Calculated properties

HSE06 predicts that K2AgVSe4 (Fddd) has a calculated electronic band gap of 1.4 eV.